First-principles data

Task: estimate the PBE result for orthorhombic FeMnPdNi [Pmmm, No. 47].
Answer: DOS within ~0.2 eV of EF 1.036 states/eV per atom, average Fermi velocity 3.000 10⁵ m/s, spin polarization around the Fermi energy -57.85 % and maximum atom-resolved spin moment 3.486 μ_B